Computed values

At the r2SCAN shifted to the HSE06 gap level, CaB2O2(OH)4 (C2/c) shows a long-wavelength refractive index of 1.60, a high-frequency dielectric constant of 2.55, a real part of the complex refractive index at 589 nm of 1.61, a birefringence Δn at long wavelengths of 0.014, a birefringence (λ = 589 nm) of 0.014 and a V-number of 88. As measured, CaB2O2(OH)4 (C2/c) has a refractive index of 1.614 (vimsite, at 589 nm, greatest principal value).

According to r²SCAN, BaCu9Sn4 (I4/mcm) has a second-order elastic constant C11 of 169 GPa, a second-order elastic constant C12 of 79.3 GPa, a second-order elastic constant C13 of 55.4 GPa, a second-order elastic constant C33 of 178 GPa, a second-order elastic constant C44 of 55.8 GPa and a second-order elastic constant C66 of 61.5 GPa.

According to r²SCAN, Co2 Pd1 Pt8 (No. 12) has a Co 3d orbital occupancy per atom of 7.6, an occupied Co 3d band centre relative to E_F of -2.80 eV, a Pd 4d orbital occupancy per atom of 9.3, an occupied Pd 4d band centre relative to E_F of -2.82 eV, a Pt 5d orbital occupancy per atom of 9.0 and an occupied Pt 5d band centre relative to E_F of -3.43 eV.

At the r2SCAN+rVV10 level, In1 O3 Tl3 (No. 11) shows an avg. Bader vol. (Tl) of 26.6 Å3, an avg. Bader vol. (In) of 11.8 Å3 and an avg. Bader vol. (O) of 13.0 Å3.